Calculated properties

Crystal; Case; Theory; Remark; Result
amorphous Ga-Zn mixed oxide with a molar Ga-to-Zn ratio of 1:5; "O atom (bonded to 4 Zn; 3.71 Å from the defect) at an O vacancy holding two H (charge +2; as one H on metal and a hydroxyl; the missing O was bonded to 1 Ga and 3 Zn; nearest metals Ga at 1.7 Å, Zn at 2.1 Å, Zn at 2.1 Å, Zn at 2.3 Å and Zn at 3.4 Å)"; LAK on r²SCAN geometries; "such values missed their lab check; a learned potential made the glass; the sign means little, as η is near 1"; ¹⁷O quadrupole coupling constant (C_Q) -1.96 MHz
amorphous In-Ga mixed oxide with a molar In-to-Ga ratio of 1:5; "O atom (bonded to 1 In and 2 Ga; 2.38 Å from the defect) at an O vacancy holding one H (charge -1; as H on metal; the missing O was bonded to 3 Ga; nearest metals Ga at 1.6 Å, Ga at 1.8 Å, Ga at 2.5 Å, Ga at 3.4 Å and Ga at 3.6 Å)"; HSE06 on r²SCAN geometries; "such values missed their lab check; a learned potential made the glass; metals trap two of the electrons, and in HSE06 such forms are almost never as stable as charge +1; the sign means little, as η is near 1"; ¹⁷O quadrupole coupling constant (C_Q) 4.78 MHz
amorphous Ga-Zn oxide (Ga:Zn = 1:1); "O atom (bonded to 2 Ga and 1 Zn; 1.95 Å from the defect) at interstitial H (charge -1; as a hydroxyl; nearest metals Zn at 2.5 Å, Ga at 2.6 Å, Ga at 2.6 Å, Zn at 2.7 Å and Zn at 2.9 Å)"; LAK on r²SCAN geometries; "such values missed their lab check; a learned potential made the glass; metals trap two of the electrons; the sign means little, as η is near 1"; ¹⁷O quadrupole coupling constant (C_Q) 4.37 MHz
amorphous In-Zn mixed oxide with a molar In-to-Zn ratio of 1:5; "O atom (bonded to 4 Zn; 3.09 Å from the defect) at an O vacancy holding one H (charge +1; as H on metal; the missing O was bonded to 1 In and 3 Zn; nearest metals Zn at 2.0 Å, Zn at 2.2 Å, In at 2.6 Å, Zn at 2.7 Å and Zn at 3.2 Å)"; DFT-r2SCAN; "such values missed their lab check; a learned potential made the glass; the sign means little, as η is near 1"; "¹⁷O quadrupole coupling constant (C_Q) 2.46 MHz; asymmetry parameter of the nuclear quadrupole interaction 0.92"
amorphous In-Ga-Zn-O (In:Ga:Zn = 10:1:1); O atom (bonded to 3 In and 1 Zn at 2.13 to 2.27 Å), non-defective cell, melt-quench realization 6; r²SCAN with semicore states; "such values missed their lab check; a learned potential made the glass"; ¹⁷O quadrupole coupling constant (C_Q) 2.78 MHz
amorphous In-Zn mixed oxide with a molar In-to-Zn ratio of 2:1; "O atom (bonded to 3 In and 1 Zn; to 2 In and 1 Zn without the defect; 3.35 Å from the defect) at interstitial H (charge -1; as a hydroxyl; nearest metals Zn at 2.3 Å, In at 2.5 Å, In at 2.7 Å, In at 2.8 Å and In at 2.9 Å)"; HSE06 on r²SCAN geometries; "such values missed their lab check; a learned potential made the glass; it may ionize in a larger cell; metals trap two of the electrons, and in HSE06 such forms are almost never as stable as charge +1"; ¹⁷O quadrupole coupling constant (C_Q) -1.11 MHz
amorphous In-Ga-Zn-O (In:Ga:Zn = 1:2:1); "O atom (bonded to 1 In, 2 Ga and 1 Zn; 2.85 Å from the defect) at an O vacancy holding one H (charge +1; as H on metal; the missing O was bonded to 1 In, 1 Ga and 1 Zn; nearest metals Zn at 2.0 Å, Ga at 2.0 Å, In at 2.9 Å, Ga at 3.1 Å and Ga at 3.2 Å)"; LAK on r²SCAN geometries; "such values missed their lab check; a learned potential made the glass"; ¹⁷O quadrupole coupling constant (C_Q) 2.40 MHz
amorphous In-Ga-Zn-O (In:Ga:Zn = 2:1:3); "O atom (bonded to 2 In, 1 Ga and 1 Zn; to 1 In, 1 Ga and 1 Zn without the defect; 3.89 Å from the defect) at interstitial H (charge -1; as a hydroxyl; nearest metals Zn at 2.4 Å, Zn at 2.5 Å, Ga at 2.5 Å, In at 2.8 Å and Ga at 3.0 Å)"; LAK on r²SCAN geometries; "such values missed their lab check; a learned potential made the glass; metals trap two of the electrons, and in HSE06 such forms are almost never as stable as charge +1; includes a lasting rearrangement of the glass"; ¹⁷O quadrupole coupling constant (C_Q) 2.29 MHz
amorphous In-Ga-Zn-O (In:Ga:Zn = 1:1:2); "O atom (bonded to 1 In, 1 Ga and 1 Zn; 3.48 Å from the defect) at interstitial H (charge +1; as a hydroxyl; nearest metals Zn at 2.3 Å, Zn at 2.4 Å, Ga at 2.8 Å, Zn at 3.1 Å and Ga at 3.2 Å)"; DFT-r2SCAN; "such values missed their lab check; a learned potential made the glass"; "¹⁷O quadrupole coupling constant (C_Q) 4.93 MHz; asymmetry parameter of the nuclear quadrupole interaction 0.49"
amorphous In-Ga-Zn oxide (In:Ga:Zn = 1:3:6); O atom (bonded to 2 Ga and 1 Zn at 1.79 to 1.95 Å), defect-free, quenched sample 8; r²SCAN with semicore states; "such values missed their lab check; a learned potential made the glass"; ¹⁷O quadrupole coupling constant (C_Q) 3.95 MHz
amorphous In-Ga-Zn oxide (In:Ga:Zn = 2:1:1); "O atom (bonded to 1 In and 2 Ga; 2.87 Å from the defect) at an O vacancy with one H 2.1 Å away (charge -1; as H on metal; the missing O was bonded to 2 Ga and 1 Zn; the metals nearest to the vacant site are Ga at 1.6 Å, Zn at 1.9 Å, Ga at 1.9 Å, Ga at 2.7 Å and Zn at 3.4 Å)"; DFT-r2SCAN; "such values missed their lab check; a learned potential made the glass; it may ionize in a larger cell; metals trap two of the electrons, and in HSE06 such forms are almost never as stable as charge +1"; "¹⁷O quadrupole coupling constant (C_Q) 4.85 MHz; asymmetry parameter of the nuclear quadrupole interaction 0.66"
amorphous Ga-Zn oxide (Ga:Zn = 5:1); "O atom (bonded to 3 Ga; 3.45 Å from the defect) at an O vacancy with two H 2.7 and 4.2 Å away (charge +2; as one H on metal and a hydroxyl; the missing O was bonded to 3 Ga; the metals nearest to the vacant site are Ga at 2.0 Å, Ga at 2.1 Å, Ga at 2.4 Å, Ga at 2.8 Å and Ga at 3.4 Å)"; DFT-r2SCAN; "such values missed their lab check; a learned potential made the glass"; "¹⁷O quadrupole coupling constant (C_Q) 5.76 MHz; asymmetry parameter of the nuclear quadrupole interaction 0.32"
amorphous In-Ga mixed oxide with a molar In-to-Ga ratio of 1:2; O atom (bonded to 3 Ga at 1.81 to 1.97 Å) (the lower in coupling of 2 such), non-defective cell, melt-quench realization 4; r²SCAN with semicore states; "such values missed their lab check; a learned potential made the glass"; ¹⁷O quadrupole coupling constant (C_Q) 5.32 MHz
amorphous In-Ga-Zn oxide (In:Ga:Zn = 3:1:1); "O atom (bonded to 1 In, 1 Ga and 2 Zn; to 1 In, 1 Ga and 1 Zn without the defect; 3.17 Å from the defect) at an O vacancy holding two H (charge +2; as one H on metal and a hydroxyl; the missing O was bonded to 2 In and 1 Ga; nearest metals Ga at 1.7 Å, In at 2.3 Å, In at 2.9 Å, In at 3.3 Å and Zn at 3.4 Å)"; DFT-r2SCAN; "such values missed their lab check; a learned potential made the glass; includes a lasting rearrangement of the glass"; "¹⁷O quadrupole coupling constant (C_Q) -4.20 MHz; asymmetry parameter of the nuclear quadrupole interaction 0.80"
amorphous In-Ga-Zn-O (In:Ga:Zn = 2:1:2); "O atom (bonded to 1 In, 1 Ga and 2 Zn; 3.73 Å from the defect) (the lower in coupling of 2 such) at an O vacancy (charge +2; the missing O was bonded to 2 In and 1 Zn; nearest metals In at 1.7 Å, In at 2.4 Å, Zn at 2.8 Å, Ga at 3.1 Å and Zn at 3.5 Å)"; LAK on r²SCAN geometries; "such values missed their lab check; a learned potential made the glass"; ¹⁷O quadrupole coupling constant (C_Q) -1.69 MHz
amorphous In-Ga mixed oxide with a molar In-to-Ga ratio of 3:1; O atom (bonded to 1 In and 2 Ga at 1.85 to 2.19 Å), non-defective cell, melt-quench realization 6; LAK on r²SCAN geometries; "such values missed their lab check; a learned potential made the glass"; ¹⁷O quadrupole coupling constant (C_Q) 6.14 MHz
amorphous In2O3; "O atom (bonded to 4 In; 3.00 Å from the defect) at an O vacancy with one H 2.6 Å away (charge -1; as H on metal; the missing O was bonded to 4 In; the metals nearest to the vacant site are In at 1.8 Å, In at 2.1 Å, In at 2.3 Å, In at 3.0 Å and In at 3.9 Å)"; DFT-r2SCAN; "such values missed their lab check; a learned potential made the glass; it may ionize in a larger cell; metals trap two of the electrons, and in HSE06 such forms are almost never as stable as charge +1"; "¹⁷O quadrupole coupling constant (C_Q) 3.96 MHz; asymmetry parameter of the nuclear quadrupole interaction 0.56"
amorphous In-Zn mixed oxide with a molar In-to-Zn ratio of 5:1; "O atom (bonded to 4 In; 2.77 Å from the defect) at an O vacancy (charge +2; the missing O was bonded to 3 In and 1 Zn; nearest metals In at 2.2 Å, In at 2.3 Å, Zn at 2.7 Å, In at 2.7 Å and In at 3.4 Å)"; LAK on r²SCAN geometries; "such values missed their lab check; a learned potential made the glass"; ¹⁷O quadrupole coupling constant (C_Q) -2.66 MHz
amorphous In-Ga-Zn-O (In:Ga:Zn = 5:1:6); O atom (bonded to 2 In and 1 Zn at 1.92 to 2.15 Å), non-defective cell, melt-quench realization 5; r²SCAN with semicore states; "such values missed their lab check; a learned potential made the glass"; ¹⁷O quadrupole coupling constant (C_Q) 4.92 MHz
amorphous In-Zn mixed oxide with a molar In-to-Zn ratio of 1:2; O atom (bonded to 4 In at 2.15 to 2.30 Å), non-defective cell, melt-quench realization 4; LAK on r²SCAN geometries; "such values missed their lab check; a learned potential made the glass; the sign means little, as η is near 1"; ¹⁷O quadrupole coupling constant (C_Q) -1.90 MHz
amorphous Ga-Zn mixed oxide with a molar Ga-to-Zn ratio of 1:2; "O atom (bonded to 3 Ga; 2.05 Å from the defect) at an O vacancy with one H 2.8 Å away (charge -1; as H on metal; the missing O was bonded to 3 Ga; the metals nearest to the vacant site are Ga at 1.5 Å, Ga at 1.6 Å, Ga at 2.5 Å, Zn at 3.3 Å and Zn at 3.7 Å)"; DFT-r2SCAN; "such values missed their lab check; a learned potential made the glass; metals trap two of the electrons, and in HSE06 such forms are almost never as stable as charge +1"; "¹⁷O quadrupole coupling constant (C_Q) 5.66 MHz; asymmetry parameter of the nuclear quadrupole interaction 0.31"
amorphous In-Ga-Zn-O (In:Ga:Zn = 3:2:1); "O atom (bonded to 2 In and 2 Ga; 3.62 Å from the defect) at interstitial H (charge -1; as a hydroxyl; nearest metals Ga at 2.5 Å, In at 2.7 Å, In at 2.9 Å, In at 2.9 Å and In at 3.0 Å)"; DFT-r2SCAN; "such values missed their lab check; a learned potential made the glass; it may ionize in a larger cell; metals trap two of the electrons, and in HSE06 such forms are almost never as stable as charge +1; includes a lasting rearrangement of the glass"; "¹⁷O quadrupole coupling constant (C_Q) 2.27 MHz; asymmetry parameter of the nuclear quadrupole interaction 0.82"
amorphous In-Zn mixed oxide with a molar In-to-Zn ratio of 1:3; O atom (bonded to 2 In and 2 Zn at 1.97 to 2.25 Å), non-defective cell, melt-quench realization 7; LAK on r²SCAN geometries; "such values missed their lab check; a learned potential made the glass"; ¹⁷O quadrupole coupling constant (C_Q) 1.48 MHz
amorphous In-Ga-Zn-O (In:Ga:Zn = 4:1:1); "O atom (of a hydroxyl; neighbours In at 2.21 Å (which has 6 O), In at 2.25 Å (6 O), In at 2.30 Å (6 O); H at 1.018 Å; 1.02 Å from the defect) at interstitial H (charge +1; as a hydroxyl; nearest metals In at 2.5 Å, In at 2.6 Å, In at 2.6 Å, In at 2.7 Å and Ga at 2.8 Å)"; DFT-r2SCAN; "such values missed their lab check; a learned potential made the glass"; "¹⁷O quadrupole coupling constant (C_Q) -3.57 MHz; asymmetry parameter of the nuclear quadrupole interaction 0.70"